DFT results

cubic ScAl (Pm-3m, cubic), sulfur diffusing interstitially, highest-lying saddle configuration for diffusion in 3D, sulfur neighboured by 3 Al and 2 Sc, host aluminum dislodged from lattice sites by DFT (r2SCAN) → shortest S-Al distance 2.18 Å, shortest S-Sc distance 2.44 Å, distance of S from the nearest ideal Al site (a vacated one) 1.10 Å, length of S's hop 2.38 Å